Crystal & Symmetry & Functional & Remark & Highest-frequency Γ mode without LO–TO splitting [cm⁻¹] \\
\hline
orthorhombic Rh$_{6}$Zn$_{5}$B & Immm & PET-OMat-S (machine-learned potential) & without LO-TO splitting & 288 \\